{"formula": "BaIn2P2", "sg": "P63/mmc", "xc": "the study of doping limits (r²SCAN+rVV10, against HSE06's band edges)", "p-type Fermi level limit above E_v [eV]": -1.05, "n-type Fermi-level limit below E_C [eV]": 0.02}
{"formula": "thortveitite (Sc2Si2O7)", "sg": "C2/m", "xc": "r2SCAN", "static permittivity ε_s in the screened Coulomb potential of a point charge": 9.7}
{"formula": "Cu8TlAl27As18Se18", "sg": "P-4m2", "xc": "HSEsol", "magnetic moment [μB per atom]": 0.0}
{"formula": "Hf2Nb2Rh", "sg": "I4/mmm", "xc": "r2SCAN", "density ρ [g/cm3]": 11.73, "energy above the convex hull of competing phases [meV atom⁻¹]": -18, "cohesive energy [eV/atom]": 6.61, "N(E_F) [per eV per atom]": 0.94}
{"formula": "CdPtRh2O6", "sg": "Cmmm", "xc": "r2SCAN", "magnetic moment [μB per atom]": 0.2}
{"formula": "Na4Al3Si3O12(OH)", "sg": "R3c", "xc": "r²SCAN+rVV10", "K_0 [GPa]": 59}
{"formula": "GaN", "xc": "HSE06", "electron complexity factor (HSE06)": 1, "m_e* (HSE06, lightest direction) [mₑ]": 0.20, "effective mass m* of electrons along the axis of largest mass from the HSE06 hybrid functional [mₑ]": 0.22, "HSE06 minimum direct CB1–CB2 splitting near the CBM [eV]": 2.4, "assured Fermi surface complexity factor for electrons from HSE06": 1, "assured HSE06 electron DOS effective mass [mₑ]": 0.21}
{"formula": "Bi2In4S9", "sg": "P21/m", "xc": "G₀W₀@r²SCAN (with r²SCAN's spin-orbit coupling added)", "computed min. direct gap (G0W0, incl. SOC) [eV]": 2.34, "computed G₀W₀+SOC gap difference E_g(direct) − E_g(fundamental) [eV]": 0.05}
{"formula": "forsterite (Mg2SiO4)", "case": "sodium-on-magnesium substitution (NaMg)", "xc": "the study of a defect (r²SCAN, against HSE06's band edges, with one trapped carrier's self-interaction removed)", "defect formation energy at mid-gap under the most favorable growth conditions [eV]": 0.16}
{"formula": "Mn3FeGa2", "sg": "Cm", "xc": "r2SCAN", "remark": "the magnetic order is undecided", "maximum on-site magnetic moment [Bohr magnetons]": 3.54, "volume magnetization μ_0M [T]": 0.00, "modulus of the electron spin polarization P(E_F) [%]": 0.00, "energy by which FM order is favored over the best competing order [meV per magnetic atom]": -5}
{"formula": "Pd6B", "sg": "C2/c", "xc": "PBEsol", "mean atomic volume [Å³/atom]": 14}
{"formula": "Ba3Mn2RuO9", "sg": "R-3m", "xc": "r2SCAN", "magnetic moment [μB per atom]": 0.0}